{"formula": "NOSnY", "sg": "R3m", "xc": "r²SCAN+rVV10", "ρ [g/cm³]": 5.63, "ΔE vs. competing phases [meV atom⁻¹]": 244, "atomisation energy per atom [eV per atom]": 5.60}
{"formula": "NdFeTe3", "sg": "P-1", "xc": "r²SCAN+rVV10", "ρ [g/cm³]": 6.97, "ΔE vs. competing phases [meV atom⁻¹]": 58, "N(EF) [per eV per atom]": 0.27}